Computed values

Calculations on a defect pair of Al replacing Hf and Sn replacing Hf in m-hafnium oxide (charge 0, spin 1/2, about C1 symmetry, nucleus: Hf with 7 O at 2.03 to 2.28 Å, 2.28 Å from the atom with the most spin) with HSE06 hybrid DFT (remark: a lower, rearranged state exists; the isotropic part lacks core polarization) yield a ¹⁷⁷Hf HFC principal value Aii (lowest in magnitude) of -14.6 MHz, a ¹⁷⁷Hf principal hyperfine coupling constant (middle by magnitude) of -15.1 MHz and a largest-magnitude principal value of the ¹⁷⁷Hf hyperfine tensor of -17.3 MHz.